Simulation summary

crystal, space group, case, functional, result
orthorhombic GaFe5, Cmmm, -, r2SCAN+DMFT at 600 K with a fixed double counting, "relative resistivity variation (assumed scattering rate 1/τ → 0.1/τ) 7 %; S²σ (paramagnetic, DMFT, T = 600 K) 0.3 μW/(cm K²); κe(600 K) from paramagnetic DMFT 12.6 W/m-K"
tetragonal VRu2O6, P42/mnm, "u: 5.3, j: 0.67, double counting: following, bands: r2scan, kelvin: 600", r2SCAN+DMFT at 600 K with U = 5.3 eV and J = 0.67 eV, relative resistivity variation (assumed scattering rate 1/τ → 0.1/τ) 57 %
rhombohedral Cu3GeO4, R3m, "double counting: following, bands: r2scan, kelvin: 600", r2SCAN+DMFT at 600 K, relative resistivity variation (assumed scattering rate 1/τ → 0.1/τ) 57 %
tetragonal Al3Mn4Si5, P4mm, "double counting: fixed, bands: r2scan, kelvin: 600", r2SCAN+DMFT at 600 K with a fixed double counting, relative resistivity variation (assumed scattering rate 1/τ → 0.1/τ) 58 %